GaAlNP in P3m1, trigonal was studied in DFT (LDA), where its G_VRH equals 66.81 GPa, its E_VRH equals 169.5 GPa, its elastic stiffness constant C11 equals 213.3 GPa, its elastic stiffness constant C12 equals 80.44 GPa, its elastic stiffness constant C13 equals 61.76 GPa and its elastic stiffness constant C33 equals 265.1 GPa.
Li2SrCdSb2 in Pmc21, orthorhombic was studied in PET-MAD-S 1.6 (machine-learned potential), where its G_VRH equals 18.12 GPa, its E_VRH equals 44.31 GPa, its Hill-averaged Poisson ratio equals 0.223, its speed of sound (longitudinal, polycrystalline) equals 3.256 km s⁻¹, its polycrystalline shear wave velocity equals 1.945 km s⁻¹ and its θD from the mean sound velocity equals 215.2 K.
Within DFT-PBEsol, Ba3ZrSn2O9 in P-3m1, trigonal is found to have a G_VRH of 95.55 GPa, an E_VRH of 238.1 GPa, an elastic stiffness constant C11 of 281.5 GPa, an elastic stiffness constant C12 of 91.58 GPa and an elastic stiffness constant C13 of 95.48 GPa.
Within GFN1-xTB (tight binding), SnSi2Ge3 in C2221, orthorhombic is found to have a G_VRH of 33.59 GPa, an E_VRH of 87.65 GPa, a Γ-point frequency of the computational cell's topmost phonon branch of 354.0 cm⁻¹, an energy relative to the C222 ordering of -5.974 meV atom⁻¹, a Hill-averaged Poisson ratio of 0.305 and an empirically predicted hardness HV of 5.072 GPa.